DFT results

r2SCAN gives La₂Pd₄Ga₃Sn (space group P4̄m2) an average atomic basin volume of lanthanum from Bader analysis of 22.4 Å3, an average atomic basin volume of palladium from Bader analysis of 22.1 Å3, an average atomic basin volume of gallium from Bader analysis of 16.4 Å3 and an average atomic basin volume of tin from Bader analysis of 21.5 Å3.

r2SCAN+rVV10 gives Sr6PN2I3 (space group C2/m) an average atomic basin volume of strontium from Bader analysis of 19.9 Å3, an average atomic basin volume of phosphorus from Bader analysis of 40.0 Å3, an average atomic basin volume of nitrogen from Bader analysis of 24.6 Å3 and an average atomic basin volume of iodine from Bader analysis of 46.3 Å3.

r2SCAN+rVV10 predicts that SrY₂Se₃ (space group P3̄m1) has an average atomic basin volume of strontium from Bader analysis of 18.8 Å3, an average atomic basin volume of yttrium from Bader analysis of 16.3 Å3 and an average atomic basin volume of selenium from Bader analysis of 33.9 Å3.

r2SCAN predicts that ScMg₃ (space group P6₃/mmc) has an average atomic basin volume of scandium from Bader analysis of 18.6 Å3 and an average atomic basin volume of magnesium from Bader analysis of 22.9 Å3.

r2SCAN+rVV10 predicts that K₂PoBr₆ (space group P2₁/c) has an average atomic basin volume of potassium from Bader analysis of 22.1 Å3, an average atomic basin volume of polonium from Bader analysis of 20.6 Å3 and an average atomic basin volume of bromine from Bader analysis of 39.9 Å3.

r2SCAN gives LaCoSn₂ (space group Pnma) an average atomic basin volume of lanthanum from Bader analysis of 23.9 Å3, an average atomic basin volume of cobalt from Bader analysis of 16.8 Å3 and an average atomic basin volume of tin from Bader analysis of 28.4 Å3.

r2SCAN gives RbTcO₃ (space group P1̄) an average atomic basin volume of rubidium from Bader analysis of 27.2 Å3, an average atomic basin volume of technetium from Bader analysis of 11.3 Å3 and an average atomic basin volume of oxygen from Bader analysis of 17.4 Å3.

r2SCAN predicts that LiRhPtGa (space group F4̄3m) has an average atomic basin volume of lithium from Bader analysis of 2.8 Å3, an average atomic basin volume of rhodium from Bader analysis of 17.7 Å3, an average atomic basin volume of platinum from Bader analysis of 20.9 Å3 and an average atomic basin volume of gallium from Bader analysis of 10.8 Å3.

r2SCAN predicts that TaVSn (space group I4mm) has an average atomic basin volume of tantalum from Bader analysis of 18.3 Å3, an average atomic basin volume of vanadium from Bader analysis of 12.7 Å3 and an average atomic basin volume of tin from Bader analysis of 21.1 Å3.

r2SCAN+rVV10 gives Rb₂LiPdBr₆ (space group R3̄m) an average atomic basin volume of rubidium from Bader analysis of 28.5 Å3, an average atomic basin volume of lithium from Bader analysis of 3.7 Å3, an average atomic basin volume of palladium from Bader analysis of 15.1 Å3 and an average atomic basin volume of bromine from Bader analysis of 35.2 Å3.

r2SCAN gives LaYGe₃ (space group Cmcm) an average atomic basin volume of lanthanum from Bader analysis of 23.5 Å3, an average atomic basin volume of yttrium from Bader analysis of 17.0 Å3 and an average atomic basin volume of germanium from Bader analysis of 25.8 Å3.

r2SCAN+U predicts that MgTi₈O₁₆ (space group P1) has an average atomic basin volume of magnesium from Bader analysis of 4.3 Å3, an average atomic basin volume of titanium from Bader analysis of 7.2 Å3 and an average atomic basin volume of oxygen from Bader analysis of 13.0 Å3.

r2SCAN predicts that MgPt₂Zn (space group P4/mmm) has an average atomic basin volume of magnesium from Bader analysis of 5.2 Å3, an average atomic basin volume of platinum from Bader analysis of 22.0 Å3 and an average atomic basin volume of zinc from Bader analysis of 10.0 Å3.

r2SCAN gives YTaSi (space group I4/mmm) an average atomic basin volume of yttrium from Bader analysis of 17.0 Å3, an average atomic basin volume of tantalum from Bader analysis of 18.1 Å3 and an average atomic basin volume of silicon from Bader analysis of 27.0 Å3.

r2SCAN+U gives Cu3GaF8 (space group P21) an average atomic basin volume of copper from Bader analysis of 10.4 Å3, an average atomic basin volume of gallium from Bader analysis of 6.5 Å3 and an average atomic basin volume of fluorine from Bader analysis of 13.3 Å3.

r2SCAN+rVV10 gives La₃InTe₂ (space group Immm) an average atomic basin volume of lanthanum from Bader analysis of 25.5 Å3, an average atomic basin volume of indium from Bader analysis of 44.1 Å3 and an average atomic basin volume of tellurium from Bader analysis of 42.7 Å3.

r2SCAN predicts that LaYAl₂ (space group Imm2) has an average atomic basin volume of lanthanum from Bader analysis of 26.0 Å3, an average atomic basin volume of yttrium from Bader analysis of 19.5 Å3 and an average atomic basin volume of aluminum from Bader analysis of 28.6 Å3.

r2SCAN+rVV10 gives CsLi₃At₄ (space group Pm) an average atomic basin volume of cesium from Bader analysis of 41.9 Å3, an average atomic basin volume of lithium from Bader analysis of 4.3 Å3 and an average atomic basin volume of astatine from Bader analysis of 64.3 Å3.

r2SCAN predicts that MgMnSn (space group Pnma) has an average atomic basin volume of magnesium from Bader analysis of 7.5 Å3, an average atomic basin volume of manganese from Bader analysis of 17.6 Å3 and an average atomic basin volume of tin from Bader analysis of 38.8 Å3.

r2SCAN predicts that YPd2In (space group P63/mmc) has an average atomic basin volume of yttrium from Bader analysis of 15.4 Å3, an average atomic basin volume of palladium from Bader analysis of 22.3 Å3 and an average atomic basin volume of indium from Bader analysis of 20.6 Å3.

r2SCAN predicts that TiCoNiGe (space group I-4m2) has an average atomic basin volume of titanium from Bader analysis of 9.2 Å3, an average atomic basin volume of cobalt from Bader analysis of 12.6 Å3, an average atomic basin volume of nickel from Bader analysis of 12.5 Å3 and an average atomic basin volume of germanium from Bader analysis of 15.0 Å3.

r2SCAN gives Nb4CoNi (space group P4/mcc) an average atomic basin volume of niobium from Bader analysis of 16.1 Å3, an average atomic basin volume of cobalt from Bader analysis of 14.2 Å3 and an average atomic basin volume of nickel from Bader analysis of 14.6 Å3.

r2SCAN+rVV10 gives RaSbO2At (space group Cmcm) an average atomic basin volume of radium from Bader analysis of 29.8 Å3, an average atomic basin volume of antimony from Bader analysis of 22.2 Å3, an average atomic basin volume of oxygen from Bader analysis of 15.5 Å3 and an average atomic basin volume of astatine from Bader analysis of 50.0 Å3.

r2SCAN gives SrRh₄Sb₂ (space group P4₂/mnm) an average atomic basin volume of strontium from Bader analysis of 17.6 Å3, an average atomic basin volume of rhodium from Bader analysis of 18.3 Å3 and an average atomic basin volume of antimony from Bader analysis of 21.0 Å3.